Formula	Case	Method	Remark	Energy relative to AbC AbbA stacking [meV per unit cell]	Distance from the top atomic plane of the lower layer to the bottom atomic plane of the upper layer [Å]	Dipole potential step (upper vacuum relative to lower vacuum) [mV]
bilayer of GaSe-type GaInS2 (S-In-Ga-S from the bottom) on SnSe2 with its upper layer shifted 5/12 of the cell's long diagonal from AbC CaaC stacking	sites lettered from the bottom, anions in capitals, strained to a common lattice, AbC AbbA is at 1/3	r²SCAN+rVV10	not checked against measurements	8.55	3.188	327.8